According to r²SCAN+rVV10, Bi1 Li1 Te2 (P3m1) has a D_calc of 6.11 g/cm³, a formation energy with respect to competing phases of 25 meV atom⁻¹ and a cohesive energy of 2.88 eV per atom. At the r²SCAN+rVV10 level, Ta2Fe4ZnGe (P4/mmm) shows a D_calc of 11.48 g/cm³, a formation energy with respect to competing phases of 137 meV atom⁻¹, a cohesive energy of 5.33 eV per atom and a total DOS at the Fermi energy of 0.40 per eV per atom. At the r²SCAN+rVV10 level, niobium oxide triiodide (C2) shows a D_calc of 5.19 g/cm³, a formation energy with respect to competing phases of 1 meV atom⁻¹ and a cohesive energy of 4.00 eV per atom. According to GGA-PBEsol, Cu1 Hf1 (P4/nmm) has a D_calc of 12.31 g/cm³ and a total DOS at the Fermi energy of 0.55 per eV per atom. According to r²SCAN, Al2 V3 (I4/mmm) has a D_calc of 4.78 g/cm³, a cohesive energy of 4.47 eV per atom and a total DOS at the Fermi energy of 0.79 per eV per atom. At the r²SCAN level, Al1 Ga1 Si6 Y4 (P-6m2) shows a D_calc of 4.39 g/cm³, a formation energy with respect to competing phases of 61 meV atom⁻¹, a cohesive energy of 4.85 eV per atom and a total DOS at the Fermi energy of 0.53 per eV per atom. According to r²SCAN, B2 C2 Y1 (Pmmm) has a D_calc of 4.32 g/cm³, a formation energy with respect to competing phases of 157 meV atom⁻¹ and a total DOS at the Fermi energy of 0.15 per eV per atom. At the r²SCAN level, CaCo2PtO6 (Cmcm) shows a D_calc of 6.27 g/cm³, a formation energy with respect to competing phases of 15 meV atom⁻¹ and a cohesive energy of 4.98 eV per atom. According to r²SCAN, Ba1 O3 P1 (P321) has a D_calc of 4.12 g/cm³, a formation energy with respect to competing phases of 36 meV atom⁻¹ and a cohesive energy of 5.72 eV per atom. According to rev-vdW-DF2, Br2 C1 Zr2 (P-3m1) has a D_calc of 5.89 g/cm³, a formation energy with respect to competing phases of -108 meV atom⁻¹ and a total DOS at the Fermi energy of 0.24 per eV per atom. According to r²SCAN+rVV10, Ag2 Ba1 Na2 Se3 (P4mm) has a D_calc of 5.33 g/cm³ and a cohesive energy of 3.41 eV per atom. At the r²SCAN+rVV10 level, Ag2 Ge1 Mg1 Te4 (I-4) shows a D_calc of 5.44 g/cm³, a formation energy with respect to competing phases of 26 meV atom⁻¹ and a cohesive energy of 3.07 eV per atom. At the r²SCAN level, Al4 Ca1 Na1 (F-43m) shows a D_calc of 2.27 g/cm³, a formation energy with respect to competing phases of 21 meV atom⁻¹, a cohesive energy of 3.08 eV per atom and a total DOS at the Fermi energy of 0.60 per eV per atom. At the r²SCAN+rVV10 level, Ba2 I1 P1 (R-3m) shows a D_calc of 4.50 g/cm³, a formation energy with respect to competing phases of -84 meV atom⁻¹ and a cohesive energy of 4.07 eV per atom. Experiment gives Ba2 I1 P1 (R-3m) a density of 4.48 g/cm³ (anti-α-NaFeO2 type). At the r²SCAN+rVV10 level, Be1 Cl6 Ra2 (Fm-3m) shows a D_calc of 5.10 g/cm³, a formation energy with respect to competing phases of 76 meV atom⁻¹ and a cohesive energy of 4.16 eV per atom. According to r²SCAN+rVV10, K2LiGaBi2 (Ibam) has a D_calc of 5.07 g/cm³, a formation energy with respect to competing phases of -25 meV atom⁻¹ and a cohesive energy of 2.43 eV per atom. According to optB86b-vdW, N1 Se2 Ta2 (P-3m1) has a D_calc of 10.28 g/cm³, a formation energy with respect to competing phases of 94 meV atom⁻¹ and a total DOS at the Fermi energy of 0.36 per eV per atom. At the r²SCAN level, BaTh(BO3)2 (R-3) shows a D_calc of 5.38 g/cm³, a formation energy with respect to competing phases of 43 meV atom⁻¹ and a cohesive energy of 6.98 eV per atom. At the r²SCAN level, ordered Ge0.5Si0.5O2 (I-4) shows a D_calc of 2.98 g/cm³ and a cohesive energy of 5.69 eV per atom. According to r²SCAN, PbBi2S4 (Pnma) has a D_calc of 6.85 g/cm³, a formation energy with respect to competing phases of 0 meV atom⁻¹ and a cohesive energy of 3.24 eV per atom. Experiment gives it a density of 7.04 g/cm³ (galenabismuthite, 298 K, specific gravity). According to r²SCAN, ThSiO4 (P21/c) has a D_calc of 7.21 g/cm³, a formation energy with respect to competing phases of 13 meV atom⁻¹ and a cohesive energy of 7.28 eV per atom. When it is measured, the density is 7.1 g/cm³ (huttonite). At the r²SCAN level, Pd3Be (P4/mmm) shows a D_calc of 10.47 g/cm³, a formation energy with respect to competing phases of -16 meV atom⁻¹, a cohesive energy of 4.41 eV per atom and a total DOS at the Fermi energy of 0.40 per eV per atom. At the r²SCAN+rVV10 level, Ag1 Au1 S1 (P21/m) shows a D_calc of 8.52 g/cm³ and a cohesive energy of 3.40 eV per atom. In the lab, Ag1 Au1 S1 (petrovskaite) shows a density of 9.44 g/cm³ (X-ray density). According to r²SCAN, B1 C5 Ca1 (Amm2) has a D_calc of 2.43 g/cm³, a formation energy with respect to competing phases of -5 meV atom⁻¹, a cohesive energy of 6.84 eV per atom and a total DOS at the Fermi energy of 0.21 per eV per atom.